First-principles data

CCSD(T)//ωB97X-D3(BJ) predicts that the gas-phase dissociative electron attachment e⁻ + AsH2(NEt2) → AsH(NEt2)⁻ + H (remark: not checked against measurements) has a thermodynamic threshold energy at 0 K of 1.83 eV. r2SCAN-D4//ωB97X-D3(BJ) predicts that the dissociation of an isolated AlH<sub>2</sub>Br molecule into AlHBr and H⁻ upon capture of a free electron (remark: not checked against measurements) has a thermodynamic threshold energy at 0 K of 2.67 eV.